Computed values

At the r2SCAN+rVV10 level, GaCl3 on hydroxylated β-Ga2O3(010) with 5.8 nm⁻² terminal and 5.8 nm⁻² bridging OH (molecularly adsorbed at 0.73 per nm²) shows a shortest bond from adsorbate Ga to surface O of 1.90 Å, a shortest hydrogen bond (O-H···Cl, from the surface's H to the acceptor) of 2.49 Å and a largest change in Ga-Cl bond length on adsorption of 0.105 Å. At the r2SCAN+rVV10 level, Ga(NMe2)3 adsorbed on hydroxylated α-Al2O3(0001), with 15.3 bridging OH per nm² (coverage 0.73 per nm², intact) shows a shortest bond from adsorbate Ga to surface O of 2.04 Å, a shortest hydrogen bond (O-H···N, from the surface's H to the acceptor) of 1.66 Å, a largest change in Ga-N bond length on adsorption of 0.109 Å and a largest change in C-N bond length on adsorption of 0.014 Å. According to r2SCAN+rVV10, GaEt3 adsorbed on amorphous HfO2 with 6.7 OH per nm² (molecularly adsorbed at 0.84 per nm²) (remark: one small patch, and a learned potential made the glass) has a shortest bond from adsorbate Ga to surface O of 2.07 Å and a largest change in Ga-C bond length on adsorption of 0.030 Å. According to r2SCAN+rVV10, GaMe3 adsorbed on GaN(0001), with OH on three in four of the top Ga atoms and H2O on the rest (coverage 0.95 per nm², intact) (remark: the slab has an unscreened polarization field; the surface is metastable, as it has a lower form; a bond of the surface opens) has a shortest bond from adsorbate Ga to surface O of 2.18 Å and a largest change in Ga-C bond length on adsorption of 0.024 Å. At the rev-vdW-DF2 level, GaEt3 adsorbed on TiN(111), with a full layer of O in the places of the next N, and H on one O in three (molecularly adsorbed at 1.08 per nm²) (remark: an idealized termination) shows a shortest bond from adsorbate Ga to surface O of 2.23 Å. According to r2SCAN+rVV10, GaMe3 adsorbed on hydroxylated bixbyite In2O3(111), with 3.4 bridging OH per nm² (molecularly adsorbed at 0.56 per nm²) (remark: at best metastable, as a reacted form is lower in r2SCAN+rVV10) has a shortest bond from adsorbate Ga to surface O of 2.04 Å and a largest change in Ga-C bond length on adsorption of 0.059 Å. At the r2SCAN+rVV10 level, GaMe adsorbed on α-cristobalite SiO2(101) with 4.9 single silanols per nm² (molecularly adsorbed at 0.61 per nm²) (remark: at best metastable, as a reacted form is lower in r2SCAN+rVV10) shows a shortest bond from adsorbate Ga to surface O of 2.48 Å, a largest change in Ga-C bond length on adsorption of 0.009 Å and a largest change in C-H bond length on adsorption of 0.002 Å.